With PBEsol, we obtain for InGe (P4/mmm) a volume per atom of 22 Å3/atom. With HISS, we obtain for Ca₂AlSi (Amm2) a N(E) within ~0.2 eV of EF of 0.218 states/eV per atom and a mean magnitude of the group velocity on the Fermi surface of 5.892 10⁵ m/s. Calculations on a neutral Ni-site vacancy (VNi) in ZrNiInSe₃ (Cmcm) (36-atom cell) with optB88-vdW yield a N(E) within ~0.4 eV of EF of 0.559 states/eV per atom. Calculations on a 2D form of Sn₂ZrF₈ (C2/m) (1 layer) with HISS yield an ionization potential (IP) of 7.7 eV. With r2SCAN, we obtain for the Ag₄Al₃(100) surface (Immm) (6.1 Å film) (remark: doubtful) a N(E) within ~0.2 eV of EF of 0.383 states/eV per atom. Calculations on an Ag dopant on an Au site (AgAu) in Mg₂YAu₂ (I4/mmm) (1 in 10) with SevenNet-l3i5 (machine-learned potential) yield a substitution energy E_sub of 1.1 eV. Calculations on CeMnNi₄ (F-43m) with r2SCAN yield a N(E) within ~0.4 eV of EF of 0.833 states/eV per atom, a near-EF spin polarization of -49.46 % and a largest atomic spin magnetic moment of 4.063 μB. With HSE06, we obtain for the Y₃Au₂Ga(110) surface (P4/mmm) (7.5 Å film) (remark: doubtful: it includes the strain energy of another functional's geometry) an E_surf of 1.1 J/m^2. With HSE06, we obtain for the HfV₆Sn₆(10-11) surface (P6/mmm) (12.4 Å film) a work function Φ of 4.4 eV. Calculations on ScNi₄Pt (Cmmm) with r2SCAN (remark: doubtful: a missing or small moment may come from starting with too little spin, or none) yield an E_f of -0.4 eV/atom. Calculations on the (111) surface of CdO (Pm-3n) (3.6 Å film) with BLYP yield an ionization potential (IP) of 5.5 eV. Calculations on Sc substituting for Ta in Ta2MoPd (P4/mmm) (1 in 16) with OFR2 yield a N(E) within ~0.4 eV of EF of 0.787 states/eV per atom. With r²SCAN+D3(BJ), we obtain for a Sb dopant on a Se site (SbSe) (4-fold site) in Rb₂ThAg₂Se₄ (C2/m) (12.5% Sb) a calculated ε(lowest unoccupied) − ε(highest occupied) of 0.000 eV. Calculations on HfNbTi₂C₄ (Cm) with r2SCAN yield a N(E) within ~0.2 eV of EF of 0.221 states/eV per atom. With MS-PBEl, we obtain for Cr₇Ge (Im-3m) (far pair) (remark: doubtful) a N(E) within ~0.4 eV of EF of 0.492 states/eV per atom, a near-EF spin polarization of -76.06 %, a total magnetic moment per cell of 4.243 μB and a largest atomic spin magnetic moment of 2.355 μB. With LDA, we obtain for the (010) surface of TiMnSb (Pnma) (5.7 Å film) (remark: doubtful) a work function Φ of 4.3 eV. With HSE06, we obtain for the BeZnS₂(010) surface (Pmn2₁) (7.2 Å film) an ionization potential (IP) of 6.6 eV. Calculations on a Pb dopant on an Ag site (PbAg) (next to 8 Ag, 2 Al and 2 In) in ordered Ag₃In₀.₅Al₀.₅ (P4/mmm) (1 in 24) with PBEsol+D3(BJ) (remark: doubtful: it includes the strain energy of another functional's geometry) yield a substitution energy E_sub of 1.0 eV. With HSE06, we obtain for HfNb11 (Cmmm) a calculated band gap of 0.0 eV. Calculations on a neutral I-site vacancy (VI) in Rb₂MnI₆ (Fm-3m) (36-atom cell) with r2SCAN yield an average outward movement of the atoms coordinating the defect site of 0.172 Å and a largest atomic shift in the host crystal of 0.282 Å. Calculations on a W dopant on a Nb site (WNb) in niobium subcarbide (P-3m1) (1 in 18) with r2SCAN yield a lattice parameter along the a axis of 3.125 Å, a lattice parameter c of 4.965 Å, an average distance from the impurity site to the 3 nearest atoms of 2.143 Å and a change in average atomic volume of -0.682 %. With r2SCAN, we obtain for a (100) slab of SrMg₂Ag₄ (about 11 Å thick (on the ordered crystal's own axes), with Au for the outermost Ag) (remark: doubtful) a N(E) within ~0.2 eV of EF of 0.416 states/eV per atom. With HSE06, we obtain for the BaLaNO(100) surface (Pca2₁) (11.1 Å film) an electron affinity of 1.0 eV. Calculations on a neutral H interstitial in Cu5AlP (P4/mmm) (28-atom cell, from the pure elements) with HSE06 (remark: doubtful: it includes the strain energy of another functional's geometry) yield a formation energy of 0.4 eV. Calculations on the HfTa₂N(100) surface (P4/nmm) (8.1 Å film) with HSE06 (remark: doubtful) yield a N(E) within ~0.2 eV of EF of 0.511 states/eV per atom. With PBEsol, we obtain for Hf3P (Cmcm) a N(E) within ~0.4 eV of EF of 0.695 states/eV per atom. Calculations on the LaScPt₂Ge₂(11-20) surface (P-3m1) (8.7 Å film) with r2SCAN yield an E_surf of 1.5 J/m^2. Calculations on an As dopant on a S site (AsS) (site 2 of 4) in Mo₃SnS₄Se₄ (P3m1) (1 in 12) with HSE06 (remark: doubtful: it includes the strain energy of another functional's geometry) yield a substitution energy E_sub of 1.5 eV. Calculations on Ga₂Al₆N₄Sb₃As (Cm) with r2SCAN (remark: doubtful: it includes the strain energy of another functional's geometry) yield an E_f of -0.4 eV/atom. With HSE06, we obtain for the Ti₃AsSe₃(11-20) surface (P6₃/m) (9.8 Å film) a calculated band gap of 0.0 eV. Calculations on a neutral Ni vacancy in SrNiSi (P4/nmm) (24-atom cell) with HSE06 yield a N(E) within ~0.4 eV of EF of 0.447 states/eV per atom. Calculations on a (101) slab of Pd₄Si (about 9 Å thick) with r2SCAN yield a N(E) within ~0.2 eV of EF of 0.402 states/eV per atom.